Simulation summary

r²SCAN with semicore states run on amorphous InGaZnO4 generated with a cooling rate of 270 K/ps, Ga atom (bonded to 4 O at 1.81 to 1.90 Å), defect-free, quenched sample 8 (remark: such values missed their lab check; a learned potential made the glass) finished: C_Q (e²qQ/h) of ⁷¹Ga = -12.8 MHz
r²SCAN+rVV10//rev-vdW-DF2 run on reaction PH* → H* + P* on Ni/Si-terminated NiSi(010) (axes b < a < c) (remark: not checked against measurements) finished: ΔE of reaction with adsorbates at infinite separation = -0.54 eV
HSE06-D3(BJ)//r²SCAN+rVV10 run on Si(100)-(2×1):H with one H per dimer atom, reaction Ru(tmm)(CO)3 → Ru(tmm)(CO)2* + CO (Ru(tmm)(CO)3 = tricarbonyl(trimethylenemethane)ruthenium) at a full inhibitor layer of butylphosphonic acid (bound by BuPO3H2 + H* → PC4H10O3* + H2; 5.1 per nm²), 1.18 nm² cell (remark: not checked against measurements; a surface atom is drawn up, over an unknown barrier; from a constrained structure, not a true saddle; its electronic state is in doubt; other bonds change too) finished: E_TS relative to the separated reactants = 5.58 eV, reaction barrier from the adsorbed state = 6.01 eV, shift of the transition-state energy by the inhibitor, inhibited less uninhibited surface, each at its best site = 4.39 eV
r²SCAN+rVV10//rev-vdW-DF2 run on CHCHCHC adsorbed on Ru(0001) precovered with 3.9 N per nm², 1.02 nm² cell (remark: the same calculation in rev-vdW-DF2 missed its lab check on clean surfaces; the layer rearranges into a higher form than its reference, and a lower one may exist; the search may have missed a lower arrangement of the layer) finished: formation energy referenced to gas-phase CH4 and H2 = 4.33 eV, change in adsorption energy relative to the clean surface (positive = weaker binding) = 0.97 eV
r²SCAN ΔSCF run on alpha-quartz SiO2 (P3221), Y on Si's site, charge -1, atom: O with 1 Si at 1.57 Å and 1 Y at 2.09 Å, 2.1 Å from the defect (remark: such values missed their lab check) finished: binding-energy shift of the O 1s photoemission peak from its position in the defect-free material = -2.93 eV, O 1s initial-state CLS vs. defect-free bulk = -2.44 eV, core-hole screening component of the oxygen 1s XPS chemical shift vs. the defect-free crystal = -0.49 eV
r2SCAN run on La-doped wurtzite AlN with La on 33.3% of cation sites, stress-free, one quasi-random Al32La16N48 cell finished: √(C_33^D/ρ) = 7.07 km/s
r²SCAN on r²SCAN+rVV10 geometries run on bare (110) face of InAs finished: out-of-plane electronic dielectric constant at the center of a thin slab = 12.8
DD-RSH-CAM run on beta-silicon nitride (P63/m, #176), O_{i} defect (remark: a lower state may be missing; the carriers may be the host's own; a charge may not be stable; this method missed its lab check) finished: highest stable charge state = 2 e
harmonic transition-state theory on rev-vdW-DF2 run on reaction H2* + Cl* → HCl* + H* on Al/Rh-terminated RhAl(110) (remark: this method missed its lab check on barriers) finished: log10 of the site-normalized forward rate constant in s⁻¹ at unit coverages, 200 °C = -0.2, log10 of the site-normalized forward rate constant in s⁻¹ at unit coverages, 300 °C = 2.1, log10 of the site-normalized forward rate constant in s⁻¹ at unit coverages, 400 °C = 3.8, log10(k_rev/s⁻¹) at 300 °C, per site at unit coverages = 9.7
ωB97X-D3(BJ) run on gaseous ZrCl4(OMe2)⁺, doublet, cation of: tetrachloro(dimethyl ether)zirconium finished: maximum Cl-Zr-O angle = 147 °
optB88-vdW//rev-vdW-DF2 run on Co(0001) with adsorbed CH3CN (remark: the same calculation in rev-vdW-DF2 missed its lab check on binding energies) finished: adsorption free energy in the harmonic approximation at 200 °C and 10 Pa = -0.40 eV, adsorption free energy in the harmonic approximation at 300 °C and 10 Pa = -0.15 eV, adsorption free energy in the harmonic approximation at 400 °C and 10 Pa = 0.11 eV
r²SCAN+rVV10//rev-vdW-DF2 run on adlayer of acac on Si-terminated MnP-type RhSi(011) (axes b < a < c), 1.58 nm² cell, acac: acetylacetonate (remark: not checked against measurements; the surface itself rearranges) finished: average formation energy ΔE_form per adsorbed species at 5.1 adsorbates/nm², with gaseous CH4, H2O and H2 as references = 5.20 eV